Calculated properties

Within r2SCAN+rVV10, the etch step (*O)3Si(OH) + HF(g) → (*O)2SiF(OH) + *OH (HF breaking the Si-O back bond) on amorphous SiO2 surface with 1.4 free OH/nm² (Si center with Si-O distances of 1.62, 1.64, 1.64 and 1.66 Å before reaction, 1.64 Å bond cleaved, 1.45 nm² simulation cell) (remark: one patch of a glass that a learned potential made; one site of one small amorphous model; the surface is metastable, as it has a lower form; charges from the smooth valence density) is found to have a total Bader charge of the atoms that came from the gas (with the products adsorbed) of -0.18 e.